- B2 NiIn: r2SCAN volume 15.1 Å³/atom
- GeMoO4 in P21212: r²SCAN+U volume 10.3 Å³/atom
- Th₂CdZnAs₂N₂ in P4/nmm: r²SCAN+rVV10 volume 19.4 Å³/atom
- Os2Te3Se in P21: r²SCANh volume 21.0 Å³/atom
- GdMnHf₁₆(CN₂)₉N₁₈ in P3: r2SCAN volume 12.4 Å³/atom
- Sn₃Nb₄O₁₆ in Immm: HSE06 volume 12.3 Å³/atom
- LiNb12C9O6 in P-31m: r2SCAN volume 11.8 Å³/atom
- BaSrSc₂Rh₄ in P4/mmm: r2SCAN volume 20.0 Å³/atom
- BaBeSe2 in I-42d: r²SCANh volume 25.1 Å³/atom
- Nb₈Mo₂Co₂Pt₃ in Pm: r2SCAN volume 16.1 Å³/atom
- NaCa₂Ta₃O₁₀ in P2₁: r2SCAN volume 13.6 Å³/atom
- Zr₉N₁₀ in R3̄m: r2SCAN volume 12.0 Å³/atom
- Ca₂B₂S₅ in C2/c: HSE06 volume 18.9 Å³/atom
- CoNi₈Ga₃ in C2/m: r2SCAN volume 11.2 Å³/atom
- BaTiTeO₆ in P312: r2SCAN volume 15.1 Å³/atom
- ordered In₂Se₂.₅S₀.₅ in C2/m: r²SCAN+rVV10 volume 25.0 Å³/atom